Calculated properties

We ran r2SCAN+rVV10 on W2CrSe4Te2 (P3m1) (remark: not the ground state; doubtful) and found that its unit-cell parameter a is 3.347 Å, its c-axis length is 20.75 Å, its calculated density is 8.176 g cm⁻³ and its average nearest-neighbor distance is 2.557 Å.